Computed values

Within HISS, P on C's site near the interface of SiO2 on 4H-SiC(11-20) (2.1 Å into the 4H-SiC from interface 1) (remark: one site in one model; shallow levels aren't counted) is found to have a stable charge with the Fermi level at the VBM of 4H-SiC of 1 e and a stable charge with the Fermi level at the CBM of 4H-SiC of -1 e.